Computed values

Pt(PO4)(OH) [P-1]
functional: r2SCAN shifted to the HSE06 gap
static refractive index n(0): 2.09
high-frequency dielectric constant ε_∞: 4.37
refractive index at 589 nm: 2.17
long-wavelength birefringence: 0.084
birefringence Δn at 589 nm: 0.109
Abbe number V_d: 16